r2SCAN+rVV10 gives few-layer WS2 (5 layers, AbA BaB AcA CbC BcB stacking order) (stacking notation starts at the bottom, capitals mark anions) (remark: not checked against measurements) a mean electrostatic potential at layer 2's atoms minus layer 1's (from the bottom) of 7.2 mV, an electron transfer upward from layer 1 to layer 2 of -0.10 ×10¹² cm⁻², a mean electrostatic potential at layer 3's atoms minus layer 2's (from the bottom) of -54.6 mV, an electron transfer upward from layer 2 to layer 3 of 1.69 ×10¹² cm⁻², a mean electrostatic potential at layer 4's atoms minus layer 3's (from the bottom) of -55.9 mV and an electron transfer upward from layer 3 to layer 4 of 1.71 ×10¹² cm⁻².
rev-vdW-DF2 predicts that a 4-layer WSe2 system with the bottom-to-top layer order AbA, CaC, AbA, BcB (stacking notation starts at the bottom, capitals mark anions) (remark: not checked against measurements) has a mean electrostatic potential at layer 2's atoms minus layer 1's (from the bottom) of 60.9 mV, a mean electrostatic potential at layer 3's atoms minus layer 2's (from the bottom) of -52.2 mV and a mean electrostatic potential at layer 4's atoms minus layer 3's (from the bottom) of -62.2 mV.